Q: What does HSE06 give for negative charge carriers (e⁻) in PrP (praseodymium monophosphide) (#225)?
A: The thermoelectric power (TEP) at 600 K with doping of 1e+18 per cubic centimetre is -6 μV/K, the thermoelectric power (TEP) at 600 K with doping of 1e+19 per cubic centimetre is -7 μV/K, the thermoelectric power (TEP) at 600 K with doping of 1e+20 per cubic centimetre is -13 μV/K and the thermoelectric power (TEP) at 600 K with doping of 1e+21 per cubic centimetre is -33 μV/K.

Task: estimate the HSE06 result for free holes in NaCl-type neodymium mononitride.
Answer: thermoelectric power (TEP) at 600 K with doping of 1e+18 per cubic centimetre 532 μV/K, thermoelectric power (TEP) at 600 K with doping of 1e+19 per cubic centimetre 455 μV/K, thermoelectric power (TEP) at 600 K with doping of 1e+20 per cubic centimetre 271 μV/K and thermoelectric power (TEP) at 600 K with doping of 1e+21 per cubic centimetre 134 μV/K

Task: estimate the r²SCAN with spin–orbit coupling result for free holes in Sr2Te3O8 (#15) (remark: The holes are so heavy that they may hop rather than move in bands, which the calculation assumes).
Answer: thermoelectric power (TEP) at 600 K with doping of 1e+18 per cubic centimetre 784 μV/K, thermoelectric power (TEP) at 600 K with doping of 1e+19 per cubic centimetre 586 μV/K, thermoelectric power (TEP) at 600 K with doping of 1e+20 per cubic centimetre 387 μV/K and thermoelectric power (TEP) at 600 K with doping of 1e+21 per cubic centimetre 181 μV/K

Task: estimate the HSE06 with spin–orbit coupling result for negative charge carriers (e⁻) in ZnZrF6 (zinc fluorozirconate) (#225) (remark: The electrons are so heavy that they may hop rather than move in bands, which the calculation assumes).
Answer: thermoelectric power (TEP) at 600 K with doping of 1e+18 per cubic centimetre -907 μV/K, thermoelectric power (TEP) at 600 K with doping of 1e+19 per cubic centimetre -709 μV/K, thermoelectric power (TEP) at 600 K with doping of 1e+20 per cubic centimetre -510 μV/K and thermoelectric power (TEP) at 600 K with doping of 1e+21 per cubic centimetre -311 μV/K

Task: estimate the r²SCAN with spin–orbit coupling result for free holes in ZnBeSe2 (#122).
Answer: thermoelectric power (TEP) at 600 K with doping of 1e+18 per cubic centimetre 605 μV/K, thermoelectric power (TEP) at 600 K with doping of 1e+19 per cubic centimetre 408 μV/K, thermoelectric power (TEP) at 600 K with doping of 1e+20 per cubic centimetre 221 μV/K and thermoelectric power (TEP) at 600 K with doping of 1e+21 per cubic centimetre 90 μV/K

Task: estimate the r²SCAN with spin–orbit coupling result for negative charge carriers (e⁻) in rhombohedral lanthanum oxide fluoride (#166).
Answer: thermoelectric power (TEP) at 600 K with doping of 1e+18 per cubic centimetre -735 μV/K, thermoelectric power (TEP) at 600 K with doping of 1e+19 per cubic centimetre -537 μV/K, thermoelectric power (TEP) at 600 K with doping of 1e+20 per cubic centimetre -338 μV/K and thermoelectric power (TEP) at 600 K with doping of 1e+21 per cubic centimetre -142 μV/K

Task: estimate the r²SCAN with spin–orbit coupling result for free holes in BaVO3Cl (#62).
Answer: thermoelectric power (TEP) at 600 K with doping of 1e+18 per cubic centimetre 755 μV/K, thermoelectric power (TEP) at 600 K with doping of 1e+19 per cubic centimetre 557 μV/K, thermoelectric power (TEP) at 600 K with doping of 1e+20 per cubic centimetre 358 μV/K and thermoelectric power (TEP) at 600 K with doping of 1e+21 per cubic centimetre 155 μV/K

Task: estimate the HSE06 with spin–orbit coupling result for negative charge carriers (e⁻) in SrCuTeF (#129).
Answer: thermoelectric power (TEP) at 600 K with doping of 1e+18 per cubic centimetre -487 μV/K, thermoelectric power (TEP) at 600 K with doping of 1e+19 per cubic centimetre -294 μV/K, thermoelectric power (TEP) at 600 K with doping of 1e+20 per cubic centimetre -139 μV/K and thermoelectric power (TEP) at 600 K with doping of 1e+21 per cubic centimetre -82 μV/K

Task: estimate the r²SCAN with spin–orbit coupling result for electrons in SiNF (Pmn21).
Answer: thermoelectric power (TEP) at 600 K with doping of 1e+18 per cubic centimetre -654 μV/K, thermoelectric power (TEP) at 600 K with doping of 1e+19 per cubic centimetre -456 μV/K, thermoelectric power (TEP) at 600 K with doping of 1e+20 per cubic centimetre -258 μV/K and thermoelectric power (TEP) at 600 K with doping of 1e+21 per cubic centimetre -79 μV/K

Q: What does HSE06 with spin–orbit coupling give for free holes in As2Te3O11 (#2)?
A: The thermoelectric power (TEP) at 600 K with doping of 1e+18 per cubic centimetre is 727 μV/K, the thermoelectric power (TEP) at 600 K with doping of 1e+19 per cubic centimetre is 529 μV/K, the thermoelectric power (TEP) at 600 K with doping of 1e+20 per cubic centimetre is 332 μV/K and the thermoelectric power (TEP) at 600 K with doping of 1e+21 per cubic centimetre is 150 μV/K.

Q: What does r²SCAN with spin–orbit coupling give for negative charge carriers (e⁻) in beta-ruthenium tetraphosphide (remark: The undoped crystal's own electrons and holes change the coefficient by 10 μV/K or more up to 10¹⁸ per cm³ at 900 K, and the second set's often at heavier doping and lower temperature too. Those values hang on the gap, and on giving electrons and holes the same relaxation time. r2SCAN usually makes a gap too narrow. HSE06 gives these bands a gap of 1.92 eV)?
A: The thermoelectric power (TEP) at 600 K with doping of 1e+18 per cubic centimetre is -635 μV/K, the thermoelectric power (TEP) at 600 K with doping of 1e+19 per cubic centimetre is -439 μV/K, the thermoelectric power (TEP) at 600 K with doping of 1e+20 per cubic centimetre is -256 μV/K and the thermoelectric power (TEP) at 600 K with doping of 1e+21 per cubic centimetre is -115 μV/K.

Q: What does r²SCAN with spin–orbit coupling give for holes in RuGa2 (Fddd) (remark: The undoped crystal's own electrons and holes change the coefficient by 10 μV/K or more up to 10¹⁹ per cm³ at 600 K and up to 10¹⁹ at 900 K, and the second set's often at heavier doping and lower temperature too. Those values hang on the gap, and on giving electrons and holes the same relaxation time. HSE06 gives these bands a gap of 0.59 eV)?
A: The thermoelectric power (TEP) at 600 K with doping of 1e+18 per cubic centimetre is 188 μV/K, the thermoelectric power (TEP) at 600 K with doping of 1e+19 per cubic centimetre is 193 μV/K and the thermoelectric power (TEP) at 600 K with doping of 1e+20 per cubic centimetre is 100 μV/K.

Q: What does r²SCAN with spin–orbit coupling give for free holes in Ba5Bi2OTe (#123) (remark: The undoped crystal's own electrons and holes change the coefficient by 10 μV/K or more up to 10¹⁸ per cm³ at 600 K and up to 10¹⁹ at 900 K, and the second set's often at heavier doping and lower temperature too. Those values hang on the gap, and on giving electrons and holes the same relaxation time. r2SCAN usually makes a gap too narrow. HSE06 gives these bands a gap of 0.39 eV)?
A: The thermoelectric power (TEP) at 600 K with doping of 1e+18 per cubic centimetre is 182 μV/K, the thermoelectric power (TEP) at 600 K with doping of 1e+19 per cubic centimetre is 212 μV/K and the thermoelectric power (TEP) at 600 K with doping of 1e+20 per cubic centimetre is 65 μV/K.

Task: estimate the r²SCAN with spin–orbit coupling result for negative charge carriers (e⁻) in Ag3Sn2Ge3P6 (#217) (remark: The undoped crystal's own electrons and holes change the coefficient by 10 μV/K or more up to 10¹⁸ per cm³ at 300 K, up to 10¹⁹ at 600 K and up to 10²⁰ at 900 K, and the second set's often at heavier doping and lower temperature too. Those values hang on the gap, and on giving electrons and holes the same relaxation time. r2SCAN usually makes a gap too narrow. HSE06 gives these bands a gap of 0.49 eV).
Answer: thermoelectric power (TEP) at 600 K with doping of 1e+18 per cubic centimetre -128 μV/K, thermoelectric power (TEP) at 600 K with doping of 1e+19 per cubic centimetre -234 μV/K, thermoelectric power (TEP) at 600 K with doping of 1e+20 per cubic centimetre -184 μV/K and thermoelectric power (TEP) at 600 K with doping of 1e+21 per cubic centimetre -73 μV/K

Q: What does r²SCAN with spin–orbit coupling give for negative charge carriers (e⁻) in KTbGeS4 (#4)?
A: The thermoelectric power (TEP) at 600 K with doping of 1e+18 per cubic centimetre is -682 μV/K, the thermoelectric power (TEP) at 600 K with doping of 1e+19 per cubic centimetre is -484 μV/K, the thermoelectric power (TEP) at 600 K with doping of 1e+20 per cubic centimetre is -288 μV/K and the thermoelectric power (TEP) at 600 K with doping of 1e+21 per cubic centimetre is -98 μV/K.

Task: estimate the r²SCAN with spin–orbit coupling result for negative charge carriers (e⁻) in HoB2C2 (#127) (remark: The undoped crystal's own electrons and holes change the coefficient by 10 μV/K or more up to 10²⁰ per cm³ at 300 K, up to 10²¹ at 600 K and up to 10²¹ at 900 K, and the second set's often at heavier doping and lower temperature too. Those values hang on the overlap, and on giving electrons and holes the same relaxation time. r2SCAN can close a real gap. In the DFT code and without spin-orbit coupling, HSE06 gives these bands no gap).
Answer: thermoelectric power (TEP) at 600 K with doping of 1e+18 per cubic centimetre -10 μV/K, thermoelectric power (TEP) at 600 K with doping of 1e+19 per cubic centimetre -10 μV/K, thermoelectric power (TEP) at 600 K with doping of 1e+20 per cubic centimetre -10 μV/K and thermoelectric power (TEP) at 600 K with doping of 1e+21 per cubic centimetre -8 μV/K